First-principles data

scandium vanadate [Cmcm, No. 63]; PBEsol; Debye temperature (elastic): 524.7 K
BaIn$_{2}$Se$_{2}$Te$_{2}$ [Cccm, No. 66]; PET-MAD-S 1.6 (machine-learned potential); Debye temperature (elastic): 149.8 K
ScPdCuZn [F-43m]; PBEsol; Debye temperature (elastic): 267.9 K
CaCoS$_{2}$O$_{8}$ [C2/m, No. 12]; HISS; Debye temperature (elastic): 460.6 K